Computed values

## monoclinic HfO2(-111) fluorinated to 18.3 F atoms/nm², surface Hf atom (bonded to 5 F and 3 O; 2.1 Å below the adsorbate-free surface's top heavy atom; one of 2 alike) beside intact adsorbed TiCl4, areal coverage of 0.76 per square nanometer
PBEsol ΔSCF on r2SCAN+rVV10 geometries results
remark: its lab check passed, but had no case like this; the surface is metastable, as it has a lower form; partly dissociated, with a bond stretched by over 18%; its calibration, in a metal, may not carry over; a bond of the surface opens; less sure for a transition metal in a compound
BE(Hf 4f7/2) relative to E_vac of the surface prior to adsorption (single-line experimental calibration): 23.73 eV